Computed values

Q: What does PBEsol give for the band of the umbrella of CH3 bonded to Al (one mode per cell) at the reacting site after the step O-H* + AlMe3 → O-AlMe2* + CH4 on HfO₂(1̄11) (monoclinic, hydroxylated, terminal OH 2.3/nm², bridging OH 2.3/nm²) (1.3 nm² cell) (remark: such values missed their lab check in r2SCAN+rVV10; the product may have lower forms)?
A: The ω_harm is 1160 cm⁻¹.

Q: What does r²SCAN+rVV10 give for the band of the antisymmetric deformation of CH3 bonded to Ga (mixed with the antisymmetric deformation of CH3 bonded to Si; 4 modes per cell) at the reacting site after the step Ga(CH3)3(g) → Ga(CH3)2* + CH3* (at two bonded surface atoms (bare Si and bare Si)) on otherwise hydrogen-terminated Si(110) surface (1.3 nm² cell) (remark: the product may have lower forms)?
A: The intensity-weighted band centre (harmonic) is 1437 cm⁻¹ and the harmonic frequency ω of the deuterated analog (D for H) is 1039 cm⁻¹.

Task: estimate the rev-vdW-DF2 result for the band of the symmetric N-H stretch of hydrogen-bonded NH2 bonded to Si (one mode per cell) at the reacting site after the step N-H* + Ru(EtCp)(dmpd) → N-Ru(EtCp)* + Hdmpd (dmpd = 2,4-dimethylpentadienyl) on (0001) face of beta-Si₃N₄ carrying 6.0 NH₂ sites and 6.0 NH sites per nm² (1.5 nm² cell) (remark: such values missed their lab check in r2SCAN+rVV10; the product may have lower forms).
Answer: ω_harm 3306 cm⁻¹

Task: estimate the r²SCAN+rVV10 result for the band of the antisymmetric Zn-O stretch of O bonded to four Zn (8 modes per cell) on fluorinated wurtzite ZnO(10-10), with 11.9 F per nm² (1.3 nm² cell) (remark: such values missed their lab check in r2SCAN+rVV10).
Answer: intensity-weighted band centre (harmonic) 519 cm⁻¹

Q: What does PBEsol give for the band of the symmetric C-H stretch of CH3 bonded to N (4 modes per cell) at the reacting site after the step Hf-O-H* + SiH(NMe2)3 → Hf-O-SiH(NMe2)2* + HNMe2 (earlier: HfCl4 binds at O-H and loses Cl as HCl, then H2O replaces the grafted group's Cl with OH, releasing HCl (three times)) on hydroxylated α-cristobalite SiO₂(101) (single silanols, 4.9 OH/nm²) (1.6 nm² cell) (remark: such values missed their lab check in r2SCAN+rVV10; the product may have lower forms)?
A: The intensity-weighted band centre (harmonic) is 2904 cm⁻¹.

Q: What does PBEsol at r²SCAN's lattice give for the Hf-N pair (Hf_Y–N_O) in cubic Y₂O₃ (charge -1, C1 symmetry, local vibrational mode: the only one, mainly a stretch of Hf-N) (remark: its lab check passed, but had no case like this)?
A: The harmonic vibrational wavenumber is 695 cm⁻¹.

Q: What does rev-vdW-DF2 give for the band of the antisymmetric C-H stretch of CH3 bonded to N (the higher in wavenumber of 2 such; 2 modes per cell) at the reacting site after the step SiMe3(NMe2) → SiMe3* + NMe2* on GaAs(110), clean surface (1.4 nm² cell) (remark: the product may have lower forms)?
A: The intensity-weighted band centre (harmonic) is 2977 cm⁻¹.

Task: estimate the r²SCAN+rVV10 result for a gain peak (mostly the umbrella of CH3 bonded to three Mo) in the infrared difference spectrum (after less before, reacting groups only, field normal to the surface, 20 cm-1 line width) of the step AlMe3 → AlMe2* + Me* on bare Mo(110) surface (1.1 nm² cell) (remark: such values missed their lab check in r2SCAN+rVV10; the product may have lower forms).
Answer: ω_harm 1249 cm⁻¹

Q: What does r²SCAN give for the B-Sn pair (B_Ga–Sn_Ga) in α-GaN (charge +1, C1 symmetry, local vibrational mode: the 6th highest of 7, in a phonon gap) (remark: its lab check passed, but had no case like this)?
A: The harmonic vibrational wavenumber is 450 cm⁻¹ and the harmonic local-mode frequency with boron-10 substituted for the defect's boron-11 atom is 454 cm⁻¹.

Task: estimate the rev-vdW-DF2 result for the band of the skeletal bend at C bonded to three C and Ru (the lower in wavenumber of 2 such; one mode per cell) at the reacting site after the step O-H* + Ru(EtCp)2 → O-Ru(EtCp)* + EtCpH on hydroxylated α-Al2O3(0001), with 15.3 bridging OH per nm² (1.4 nm² cell) (remark: such values missed their lab check in r2SCAN+rVV10; the product may have lower forms).
Answer: ω_harm 572 cm⁻¹

Q: What does HSE06 at r²SCAN's lattice give for B on Mg's site next to Ti on Mg's site in MgO [Fm-3m] (charge +1, C1 symmetry, local vibrational mode: the highest of 4, mainly a stretch of O-B) (remark: its lab check passed, but had no case like this)?
A: The harmonic vibrational wavenumber is 1205 cm⁻¹.

Q: What does r²SCAN+rVV10 give for the band of the N-C stretch of CH2 bonded to C and N (mixed with the N-C stretch of CH3 bonded to N; the lower in wavenumber of 2 such; one mode per cell) at the reacting site after the step Ge-H* + Hf(NEtMe)4 → Ge-Hf(NEtMe)3* + HNEtMe on H-terminated Ge(100)-(2×1) (one H per dimer atom) (1.3 nm² cell) (remark: the product may have lower forms)?
A: The ω_harm is 1176 cm⁻¹.